Simulation summary

compound  system  theory  remark  encounter complex energy relative to the infinitely separated molecule and glass [eV]
silicon-rich hydrogenated amorphous silicon nitride (SiN:H) with 13% H (modelled as Si52N56H16)  reaction Si-N + HCl → Si-Cl + H-N of one molecule with one Si-N bond, at one 1.73 Å bond picked as typical, with the attacked Si bonded to 1 H, 2 N and 1 Si, and the leaving N to 3 Si at angles of 108° and 127° to the bond  rev-vdW-DF2 on r2SCAN+rVV10 geometries  not checked against measurements; the glass is a bond-switching model  -0.43